{"compound": "a single Al adatom at a B step (with a triangular microfacet), with Cu in every second site of its edge, of Al(111)", "method": "DFT (PBEsol)", "remark": "the same calculation in r2SCAN+rVV10 missed its lab check on barriers; the added element's arrangement is assumed", "terrace migration energy for hopping, upper terrace [eV]": 0.152, "activation energy for adatom hopping along the foot of the step [eV]": 0.467, "step-edge crossing barrier for a downward hop, referenced to the adatom at the upper edge [eV]": 0.244, "Schwoebel barrier for hopping over the step edge (descent saddle less terrace saddle) [eV]": 0.125, "exchange barrier for interlayer transport down the step, measured from the upper-edge site [eV]": 0.244, "additional step-edge barrier for exchange descent, taken as descent saddle energy minus terrace saddle energy [eV]": 0.125}
{"compound": "Zn/Nb(110), single adatom at a close-packed step", "method": "RPBE", "remark": "the same calculation in r2SCAN+rVV10 missed its lab check on barriers; the slab's magnetism may be an artefact", "terrace migration energy for hopping, upper terrace [eV]": 0.101, "activation energy for adatom hopping along the foot of the step [eV]": 0.206, "step-edge crossing barrier for a downward hop, referenced to the adatom at the upper edge [eV]": 0.293, "Schwoebel barrier for hopping over the step edge (descent saddle less terrace saddle) [eV]": 0.216, "exchange barrier for interlayer transport down the step, measured from the upper-edge site [eV]": 0.796, "additional step-edge barrier for exchange descent, taken as descent saddle energy minus terrace saddle energy [eV]": 0.720}